Computed values

At the r2SCAN + spin-orbit coupling level, electrons in the conduction band of ordered Mg0.5Cd0.5Te [P3m1] shows an absolute Seebeck coefficient S(T = 300 K) at doping level N = 1e+18 cm⁻³ of -508 μV K⁻¹, an absolute Seebeck coefficient S(T = 300 K) at doping level N = 1e+19 cm⁻³ of -313 μV K⁻¹, an absolute Seebeck coefficient S(T = 300 K) at doping level N = 1e+20 cm⁻³ of -134 μV K⁻¹ and an absolute Seebeck coefficient S(T = 300 K) at doping level N = 1e+21 cm⁻³ of -30 μV K⁻¹.
According to HSE06 + spin-orbit coupling, electrons in the conduction band of zinc aluminate spinel has an absolute Seebeck coefficient S(T = 300 K) at doping level N = 1e+18 cm⁻³ of -367 μV K⁻¹, an absolute Seebeck coefficient S(T = 300 K) at doping level N = 1e+19 cm⁻³ of -180 μV K⁻¹ and an absolute Seebeck coefficient S(T = 300 K) at doping level N = 1e+20 cm⁻³ of -52 μV K⁻¹.
At the HSE06 + spin-orbit coupling level, electrons in the conduction band of CaIr2B2 [Fddd] shows an absolute Seebeck coefficient S(T = 300 K) at doping level N = 1e+18 cm⁻³ of 6 μV K⁻¹, an absolute Seebeck coefficient S(T = 300 K) at doping level N = 1e+19 cm⁻³ of 6 μV K⁻¹, an absolute Seebeck coefficient S(T = 300 K) at doping level N = 1e+20 cm⁻³ of 5 μV K⁻¹ and an absolute Seebeck coefficient S(T = 300 K) at doping level N = 1e+21 cm⁻³ of 1 μV K⁻¹.
According to r2SCAN + spin-orbit coupling, electrons in the conduction band of anatase hafnium oxide has an absolute Seebeck coefficient S(T = 300 K) at doping level N = 1e+18 cm⁻³ of -459 μV K⁻¹, an absolute Seebeck coefficient S(T = 300 K) at doping level N = 1e+19 cm⁻³ of -265 μV K⁻¹, an absolute Seebeck coefficient S(T = 300 K) at doping level N = 1e+20 cm⁻³ of -100 μV K⁻¹ and an absolute Seebeck coefficient S(T = 300 K) at doping level N = 1e+21 cm⁻³ of -24 μV K⁻¹.
According to HSE06 + spin-orbit coupling, electrons in the conduction band of Sr4MgRe2O12 [R-3m] has an absolute Seebeck coefficient S(T = 300 K) at doping level N = 1e+18 cm⁻³ of -710 μV K⁻¹, an absolute Seebeck coefficient S(T = 300 K) at doping level N = 1e+19 cm⁻³ of -511 μV K⁻¹, an absolute Seebeck coefficient S(T = 300 K) at doping level N = 1e+20 cm⁻³ of -314 μV K⁻¹ and an absolute Seebeck coefficient S(T = 300 K) at doping level N = 1e+21 cm⁻³ of -129 μV K⁻¹.
According to HSE06 + spin-orbit coupling, electrons in the conduction band of Sr2SnS4 [Ama2] has an absolute Seebeck coefficient S(T = 300 K) at doping level N = 1e+18 cm⁻³ of -389 μV K⁻¹, an absolute Seebeck coefficient S(T = 300 K) at doping level N = 1e+19 cm⁻³ of -200 μV K⁻¹, an absolute Seebeck coefficient S(T = 300 K) at doping level N = 1e+20 cm⁻³ of -64 μV K⁻¹ and an absolute Seebeck coefficient S(T = 300 K) at doping level N = 1e+21 cm⁻³ of -22 μV K⁻¹.
At the r2SCAN + spin-orbit coupling level, p-type transport in La3RuI3 [P21/m] (remark: The undoped crystal's own electrons and holes change the coefficient by 10 μV/K or more up to 10²⁰ per cm³ at 300 K, up to 10²⁰ at 600 K and up to 10²¹ at 900 K, and the second set's often at heavier doping and lower temperature too. Those values hang on the overlap, and on giving electrons and holes the same relaxation time. r2SCAN can close a real gap. HSE06 gives these bands a gap of 0.14 eV) shows an absolute Seebeck coefficient S(T = 300 K) at doping level N = 1e+18 cm⁻³ of 8 μV K⁻¹, an absolute Seebeck coefficient S(T = 300 K) at doping level N = 1e+19 cm⁻³ of 17 μV K⁻¹, an absolute Seebeck coefficient S(T = 300 K) at doping level N = 1e+20 cm⁻³ of 81 μV K⁻¹ and an absolute Seebeck coefficient S(T = 300 K) at doping level N = 1e+21 cm⁻³ of 29 μV K⁻¹.
According to r2SCAN + spin-orbit coupling, electrons in the conduction band of ordered CaHf0.5Zr0.5N2 [P2/m] (remark: The undoped crystal's own electrons and holes change the coefficient by 10 μV/K or more up to 10¹⁸ per cm³ at 900 K, and the second set's often at heavier doping and lower temperature too. Those values hang on the gap, and on giving electrons and holes the same relaxation time. r2SCAN usually makes a gap too narrow. HSE06 gives these bands a gap of 1.37 eV) has an absolute Seebeck coefficient S(T = 300 K) at doping level N = 1e+18 cm⁻³ of -467 μV K⁻¹, an absolute Seebeck coefficient S(T = 300 K) at doping level N = 1e+19 cm⁻³ of -275 μV K⁻¹, an absolute Seebeck coefficient S(T = 300 K) at doping level N = 1e+20 cm⁻³ of -109 μV K⁻¹ and an absolute Seebeck coefficient S(T = 300 K) at doping level N = 1e+21 cm⁻³ of -28 μV K⁻¹.
At the r2SCAN + spin-orbit coupling level, electrons in the conduction band of α-neodymium metaborate shows an absolute Seebeck coefficient S(T = 300 K) at doping level N = 1e+18 cm⁻³ of -716 μV K⁻¹, an absolute Seebeck coefficient S(T = 300 K) at doping level N = 1e+19 cm⁻³ of -518 μV K⁻¹, an absolute Seebeck coefficient S(T = 300 K) at doping level N = 1e+20 cm⁻³ of -319 μV K⁻¹ and an absolute Seebeck coefficient S(T = 300 K) at doping level N = 1e+21 cm⁻³ of -125 μV K⁻¹.
According to r2SCAN + spin-orbit coupling, electrons in the conduction band of Y(CN2)F [P21/m] has an absolute Seebeck coefficient S(T = 300 K) at doping level N = 1e+18 cm⁻³ of -543 μV K⁻¹, an absolute Seebeck coefficient S(T = 300 K) at doping level N = 1e+19 cm⁻³ of -346 μV K⁻¹, an absolute Seebeck coefficient S(T = 300 K) at doping level N = 1e+20 cm⁻³ of -159 μV K⁻¹ and an absolute Seebeck coefficient S(T = 300 K) at doping level N = 1e+21 cm⁻³ of -39 μV K⁻¹.
At the HSE06 + spin-orbit coupling level, electrons in Nb2PdS5 [C2/m] shows an absolute Seebeck coefficient S(T = 300 K) at doping level N = 1e+18 cm⁻³ of 24 μV K⁻¹, an absolute Seebeck coefficient S(T = 300 K) at doping level N = 1e+19 cm⁻³ of 24 μV K⁻¹, an absolute Seebeck coefficient S(T = 300 K) at doping level N = 1e+20 cm⁻³ of 20 μV K⁻¹ and an absolute Seebeck coefficient S(T = 300 K) at doping level N = 1e+21 cm⁻³ of -19 μV K⁻¹.
At the r2SCAN + spin-orbit coupling level, electrons in the conduction band of wurtzite-stannite Cu2HgSiS4 (remark: The undoped crystal's own electrons and holes change the coefficient by 10 μV/K or more up to 10¹⁸ per cm³ at 900 K, and the second set's often at heavier doping and lower temperature too. Those values hang on the gap, and on giving electrons and holes the same relaxation time. r2SCAN usually makes a gap too narrow. HSE06 gives these bands a gap of 1.64 eV) shows an absolute Seebeck coefficient S(T = 300 K) at doping level N = 1e+18 cm⁻³ of -299 μV K⁻¹, an absolute Seebeck coefficient S(T = 300 K) at doping level N = 1e+19 cm⁻³ of -128 μV K⁻¹ and an absolute Seebeck coefficient S(T = 300 K) at doping level N = 1e+20 cm⁻³ of -40 μV K⁻¹.
According to HSE06 + spin-orbit coupling, electrons in the conduction band of zinc nitrate [R-3] (remark: The electrons are so heavy that they may hop rather than move in bands, which the calculation assumes) has an absolute Seebeck coefficient S(T = 300 K) at doping level N = 1e+18 cm⁻³ of -738 μV K⁻¹, an absolute Seebeck coefficient S(T = 300 K) at doping level N = 1e+19 cm⁻³ of -540 μV K⁻¹, an absolute Seebeck coefficient S(T = 300 K) at doping level N = 1e+20 cm⁻³ of -345 μV K⁻¹ and an absolute Seebeck coefficient S(T = 300 K) at doping level N = 1e+21 cm⁻³ of -169 μV K⁻¹.
At the r2SCAN + spin-orbit coupling level, electrons in CdAlAsSe [R3m] shows an absolute Seebeck coefficient S(T = 300 K) at doping level N = 1e+18 cm⁻³ of -229 μV K⁻¹, an absolute Seebeck coefficient S(T = 300 K) at doping level N = 1e+19 cm⁻³ of -79 μV K⁻¹ and an absolute Seebeck coefficient S(T = 300 K) at doping level N = 1e+20 cm⁻³ of -22 μV K⁻¹.
At the HSE06 + spin-orbit coupling level, electrons in the conduction band of RbBS2 [R-3c] shows an absolute Seebeck coefficient S(T = 300 K) at doping level N = 1e+18 cm⁻³ of -706 μV K⁻¹, an absolute Seebeck coefficient S(T = 300 K) at doping level N = 1e+19 cm⁻³ of -508 μV K⁻¹, an absolute Seebeck coefficient S(T = 300 K) at doping level N = 1e+20 cm⁻³ of -309 μV K⁻¹ and an absolute Seebeck coefficient S(T = 300 K) at doping level N = 1e+21 cm⁻³ of -110 μV K⁻¹.
According to HSE06 + spin-orbit coupling, p-type transport in Li4SrN2 [I41/amd] has an absolute Seebeck coefficient S(T = 300 K) at doping level N = 1e+18 cm⁻³ of 687 μV K⁻¹, an absolute Seebeck coefficient S(T = 300 K) at doping level N = 1e+19 cm⁻³ of 488 μV K⁻¹, an absolute Seebeck coefficient S(T = 300 K) at doping level N = 1e+20 cm⁻³ of 290 μV K⁻¹ and an absolute Seebeck coefficient S(T = 300 K) at doping level N = 1e+21 cm⁻³ of 100 μV K⁻¹.
According to HSE06 + spin-orbit coupling, electrons in the conduction band of cristobalite-type phosphorus oxynitride [I212121] has an absolute Seebeck coefficient S(T = 300 K) at doping level N = 1e+18 cm⁻³ of -489 μV K⁻¹, an absolute Seebeck coefficient S(T = 300 K) at doping level N = 1e+19 cm⁻³ of -298 μV K⁻¹, an absolute Seebeck coefficient S(T = 300 K) at doping level N = 1e+20 cm⁻³ of -150 μV K⁻¹ and an absolute Seebeck coefficient S(T = 300 K) at doping level N = 1e+21 cm⁻³ of -52 μV K⁻¹.
According to r2SCAN + spin-orbit coupling, holes in ZrRhSb [F-43m] (remark: The undoped crystal's own electrons and holes change the coefficient by 10 μV/K or more up to 10¹⁸ per cm³ at 900 K, and the second set's often at heavier doping and lower temperature too. Those values hang on the gap, and on giving electrons and holes the same relaxation time. HSE06 gives these bands a gap of 1.49 eV) has an absolute Seebeck coefficient S(T = 300 K) at doping level N = 1e+18 cm⁻³ of 518 μV K⁻¹, an absolute Seebeck coefficient S(T = 300 K) at doping level N = 1e+19 cm⁻³ of 323 μV K⁻¹, an absolute Seebeck coefficient S(T = 300 K) at doping level N = 1e+20 cm⁻³ of 152 μV K⁻¹ and an absolute Seebeck coefficient S(T = 300 K) at doping level N = 1e+21 cm⁻³ of 56 μV K⁻¹.
According to r2SCAN + spin-orbit coupling, electrons in the conduction band of Mg3Nb6O11 [P-3m1] (remark: The undoped crystal's own electrons and holes change the coefficient by 10 μV/K or more up to 10¹⁹ per cm³ at 600 K and up to 10²⁰ at 900 K, and the second set's often at heavier doping and lower temperature too. Those values hang on the gap, and on giving electrons and holes the same relaxation time. r2SCAN usually makes a gap too narrow. HSE06 gives these bands a gap of 1.20 eV) has an absolute Seebeck coefficient S(T = 300 K) at doping level N = 1e+18 cm⁻³ of -622 μV K⁻¹, an absolute Seebeck coefficient S(T = 300 K) at doping level N = 1e+19 cm⁻³ of -425 μV K⁻¹, an absolute Seebeck coefficient S(T = 300 K) at doping level N = 1e+20 cm⁻³ of -234 μV K⁻¹ and an absolute Seebeck coefficient S(T = 300 K) at doping level N = 1e+21 cm⁻³ of -76 μV K⁻¹.
At the HSE06 + spin-orbit coupling level, p-type transport in Ag2CdSnS4 [Pc] shows an absolute Seebeck coefficient S(T = 300 K) at doping level N = 1e+18 cm⁻³ of 570 μV K⁻¹, an absolute Seebeck coefficient S(T = 300 K) at doping level N = 1e+19 cm⁻³ of 375 μV K⁻¹, an absolute Seebeck coefficient S(T = 300 K) at doping level N = 1e+20 cm⁻³ of 196 μV K⁻¹ and an absolute Seebeck coefficient S(T = 300 K) at doping level N = 1e+21 cm⁻³ of 70 μV K⁻¹.
According to HSE06 + spin-orbit coupling, electrons in the conduction band of SrCu2O4 [I41/a] has an absolute Seebeck coefficient S(T = 300 K) at doping level N = 1e+18 cm⁻³ of -641 μV K⁻¹, an absolute Seebeck coefficient S(T = 300 K) at doping level N = 1e+19 cm⁻³ of -443 μV K⁻¹, an absolute Seebeck coefficient S(T = 300 K) at doping level N = 1e+20 cm⁻³ of -251 μV K⁻¹ and an absolute Seebeck coefficient S(T = 300 K) at doping level N = 1e+21 cm⁻³ of -91 μV K⁻¹.
According to r2SCAN + spin-orbit coupling, electrons in the conduction band of Li4SeO5 [C2/c] has an absolute Seebeck coefficient S(T = 300 K) at doping level N = 1e+18 cm⁻³ of -458 μV K⁻¹, an absolute Seebeck coefficient S(T = 300 K) at doping level N = 1e+19 cm⁻³ of -264 μV K⁻¹, an absolute Seebeck coefficient S(T = 300 K) at doping level N = 1e+20 cm⁻³ of -100 μV K⁻¹ and an absolute Seebeck coefficient S(T = 300 K) at doping level N = 1e+21 cm⁻³ of -26 μV K⁻¹.
According to r2SCAN + spin-orbit coupling, holes in Pb3Zr2TiO9 [Cm] has an absolute Seebeck coefficient S(T = 300 K) at doping level N = 1e+18 cm⁻³ of 484 μV K⁻¹, an absolute Seebeck coefficient S(T = 300 K) at doping level N = 1e+19 cm⁻³ of 289 μV K⁻¹, an absolute Seebeck coefficient S(T = 300 K) at doping level N = 1e+20 cm⁻³ of 132 μV K⁻¹ and an absolute Seebeck coefficient S(T = 300 K) at doping level N = 1e+21 cm⁻³ of 59 μV K⁻¹.
At the HSE06 + spin-orbit coupling level, electrons in Cu4HfS4 [I-42m] shows an absolute Seebeck coefficient S(T = 300 K) at doping level N = 1e+18 cm⁻³ of -510 μV K⁻¹, an absolute Seebeck coefficient S(T = 300 K) at doping level N = 1e+19 cm⁻³ of -314 μV K⁻¹, an absolute Seebeck coefficient S(T = 300 K) at doping level N = 1e+20 cm⁻³ of -138 μV K⁻¹ and an absolute Seebeck coefficient S(T = 300 K) at doping level N = 1e+21 cm⁻³ of -40 μV K⁻¹.